DFT results

LiPb₂InBr₆ (R3) by r²SCAN+rVV10 -> me* (DOS) 1.1 m_e, effective density of states for electrons at T = 300 K 2.8e+19 per cm³, energy offset of the second conduction band from the first 0.09 eV, hole mass 3.4 m_e, mdh* 4.9 m_e, effective density of states for holes at T = 300 K 2.7e+20 per cm³
MnCuAu₂ (Fm-3m) by r2SCAN -> 3d-projected electron count per Mn site in the occupied bands 5.5, EF-referenced center of mass of the occupied Mn 3d partial DOS -3.49 eV, 3d-projected electron count per Cu site in the occupied bands 9.8, EF-referenced center of mass of the occupied Cu 3d partial DOS -2.54 eV, 5d-projected electron count per Au site in the occupied bands 9.7, EF-referenced center of mass of the occupied Au 5d partial DOS -5.00 eV
RbOsCl₂F₆ (Pmmn) by r²SCAN+rVV10 shifted to the HSE06 gap -> optical absorption edge at 1 μm⁻¹ (direct transitions only) 3.81 eV, calculated optical absorption onset relative to Eg 0.18 eV, optical absorption edge at 10 μm⁻¹ (direct transitions only) 6.44 eV, optical absorption coefficient for vertical transitions at a wavelength of 589 nm 0.00 per μm, ideal solar conversion efficiency of a 0.5 micron thick PV cell without phonon-assisted absorption 0.3 %
MgIn (Pmma) by r2SCAN -> bulk elastic modulus 46 GPa
CuInTiTe₃ (Cmcm) by r²SCAN+rVV10 -> nearest-neighbour Cu–Te distance 2.55 Å, nearest-neighbour Ti–Te distance 2.82 Å, nearest-neighbour In–Te distance 3.29 Å
PbGa2S4 (Fddd) by r2SCAN -> c-axis electron effective mass 0.43 m_e, electron effective mass me* along the b direction 1.0 m_e, effective mass of electrons along the crystallographic a axis 1.6 m_e
YScCTe (P6₃mc) by r2SCAN -> imaginary part of the interband dielectric function at 3 eV 7.4, imaginary part of the interband dielectric function at 5 eV 8.8
SrCu(OH)4·H2O (P2/c) by r²SCAN+U -> nearest-neighbour O–H distance 0.96 Å, nearest-neighbour Cu–O distance 1.92 Å, nearest-neighbour Sr–O distance 2.55 Å
MgInGaO₄ (R3m) by r2SCAN -> stiffness matrix element C11 258 GPa, stiffness matrix element C12 141 GPa, stiffness matrix element C13 117 GPa, stiffness matrix element C33 253 GPa, stiffness matrix element C44 75.0 GPa, stiffness matrix element C14 -10.9 GPa
Mn2CuGe2 (Pmma) by r2SCAN -> normalized volume derivative of the magnetic moment, (V/M)(dM/dV) 1.24, bulk modulus under hydrostatic loading 96.1 GPa
CaAu2Ga2 (I4/mmm) by r2SCAN -> imaginary part of the interband dielectric function at 3 eV 4.8, imaginary part of the interband dielectric function at 5 eV 5.8
PdTcBr₆ (C2/m) by r²SCAN+rVV10 -> electron effective mass 1.20 m_e